Formula  Space group  System  Functional  Remark  Result
Sc2ZrIn  -  (100) film, about 13 Å thick ({110} on the underlying tetragonal axes), with Li for the outermost Sc  GGA-PBEsol  -  density of states within about 0.2 eV of the Fermi level 1.423 states/eV per atom
Mo₂NbSe₆  Cm, no. 8  -  r²SCAN+D3(BJ)-ATM  -  density of states within about 0.2 eV of the Fermi level 0.389 states/eV per atom
(100)-oriented BaPdSr₃ surface  I4mm, no. 107  12.1 Å film  HSE06  -  density of states within about 0.2 eV of the Fermi level 0.573 states/eV per atom
PtZn3  I4/mmm  (100) surface, 7.6 Å film  HSE06  -  density of states within about 0.2 eV of the Fermi level 0.296 states/eV per atom
(101)-oriented Ga₄Mn₂Y surface  I4/mmm, no. 139  8.0 Å film  GGA-PBEsol  -  density of states within about 0.2 eV of the Fermi level 0.735 states/eV per atom; spin polarisation near the Fermi level -34.49 %; largest spin moment on one atom 3.165 μB
W3RuIr2  P4/mmm  (110) surface, 7.8 Å film  r²SCAN+SOC  -  density of states within about 0.2 eV of the Fermi level 0.937 states/eV per atom
Ca5Ag4Zn  P4/mmm  -  optB88-vdW  -  density of states within about 0.2 eV of the Fermi level 0.743 states/eV per atom
Co₂Mn  Cmcm, no. 63  -  mBEEF  -  density of states within about 0.2 eV of the Fermi level 1.061 states/eV per atom
PdCo2NiGe2  P3m1  (11-20) surface, 6.0 Å film  HISS  -  density of states within about 0.2 eV of the Fermi level 0.257 states/eV per atom; spin polarisation near the Fermi level -2.93 %; largest spin moment on one atom 1.931 μB
(100)-oriented BiInS₂ surface  P2₁/m, no. 11  12.5 Å film  SG4  -  density of states within about 0.2 eV of the Fermi level 0.134 states/eV per atom
(112̄0)-oriented CSc₃ surface  R3̄m, no. 166  4.9 Å film  HISS  -  density of states within about 0.2 eV of the Fermi level 0.741 states/eV per atom
(110)-oriented Co₄Ni₄Pt surface  I4/mmm, no. 139  21.2 Å film  r²SCAN  doubtful: the run may have ended in a false, metastable or unconverged electronic or spin state  density of states within about 0.2 eV of the Fermi level 0.832 states/eV per atom; spin polarisation near the Fermi level -64.20 %
MgSc2N  P63/mmc  (10-10) surface, 11.1 Å film  GGA-PBEsol  -  density of states within about 0.2 eV of the Fermi level 0.870 states/eV per atom
(112̄0)-oriented CoCu₃In₆ surface  P3m1, no. 156  8.9 Å film  r²SCAN+rVV10  doubtful  density of states within about 0.2 eV of the Fermi level 0.366 states/eV per atom
(110)-oriented MgScZr surface  I4mm, no. 107  11.3 Å film  EV93  -  density of states within about 0.2 eV of the Fermi level 1.160 states/eV per atom
TbHg  Pm-3m  -  PBEsol+SOC  -  density of states within about 0.2 eV of the Fermi level 4.715 states/eV per atom; largest spin moment on one atom 5.578 μB; largest orbital moment on one atom, in size 1.918 μB